Simulation summary

formula & case & theory & remark & ¹⁷O NMR quadrupolar coupling parameter C_Q [MHz] & electric field gradient asymmetry parameter \\
\hline
a-InGaZnO₄ & O atom (bonded to 3 Ga; 2.87 Å from the defect) at interstitial H (charge +1; as a hydroxyl; nearest metals Zn at 2.2 Å, Zn at 2.4 Å, In at 2.5 Å, Ga at 2.7 Å and Ga at 2.8 Å) & DFT-r2SCAN & such values missed their lab check; a learned potential made the glass & 3.17 & 0.25 \\